Formula & Theory & Remark & Result & observed \\
\hline
orthorhombic Al$_{2}$W$_{3}$O$_{12}$ & DFT-r2SCAN & the highest polar mode's & TO phonon wavenumber at the Brillouin zone centre 1057 cm^-1 & - \\
β-GaS & rVV10 & - & lattice parameter along the a axis 3.654 Å; lattice parameter c 15.527 Å & a = 3.585 Å (GaS type) \\